Simulation summary

Q: What does sX-LDA give for a (100) surface slab of ordered Cs0.6Rb0.4I (~8 Å thick ({211} of the parent cubic lattice), outermost Cs replaced by K)?
A: The CBM depth below vacuum is 2.4 eV.

Task: estimate the r2SCAN result for Ge incorporated on the Si sublattice (site 2 of 3) in beta′-Mg9Si5 (1 of 10 replaced).
Answer: substitution energy -0.3 eV